DFT-PBE gives NaCoS2 (space group I-42d) a largest atomic magnetic moment of 0.83 μB, a saturation magnetic polarisation J_s of 0.00 T, an absolute spin polarisation at the Fermi level of 0.0 % and an energetic preference for ferromagnetism over the lowest-lying alternative ordering of -13 meV per magnetic atom.
DFT (r2SCAN) gives LuGaO₃ (space group P6₃/mmc, hexagonal) a cell volume per atom of 12 Å3/atom.